First-principles data

At the GGA-PBEsol level, Ba2SrTi3O9 [Cmmm] (+3% biaxial strain in the (001) plane, other dimensions held) shows a theoretical E_gap of 1.63 eV.

According to HSEsol, HfWO5 [Amm2, No. 38] (remark: doubtful: the step to a band edge, which was taken from another method's bands, may not hold here) has a theoretical E_gap of 1.01 eV.

At the PBE0 level, Hf2SnO6 [Immm, No. 71] shows a theoretical E_gap of 4.32 eV.

According to LDA, K2Se [Fm-3m, No. 225] (in the unit cell of K2S) has a theoretical E_gap of 2.30 eV.

According to HSE06@PBE, TaNbO5 [P21/m] has a theoretical E_gap of 4.01 eV.

At the PBEsol+SOC level, La3AlC [Pm-3m, No. 221] shows a theoretical E_gap of 0.00 eV.

At the GGA-PBEsol level, NbMoN2 [P-3m1, No. 164] (ε_biax = +3% in the (0001) plane) shows a theoretical E_gap of 0.00 eV.

According to GGA-PBE, In2AlSb3 [P3m1, No. 156] (uniaxial strain ε = -2% along [11-20]) has a theoretical E_gap of 0.00 eV.